Calculated properties

According to GGA-PBEsol, Ti2AuAg in Pmm2 has a density of states N(E) averaged over approximately E_F ± 0.2 eV of 1.047 states/eV per atom, a Fermi-surface average of v_F of 2.933 10⁵ m/s, an electron spin polarization in an energy window around E_F of 6.50 %, a largest local spin magnetic moment μ_spin of 0.389 μB and a structural energy difference relative to the Pmma form of 87.95 meV atom⁻¹.
At the PBEsol+SOC level, Rh3V in Pm-3m (-0.8% biaxial strain in the (001) plane) (remark: doubtful: the average over energy may be far from the value at the Fermi level itself, and can even change the other way) shows a density of states N(E) averaged over approximately E_F ± 0.2 eV of 0.607 states/eV per atom.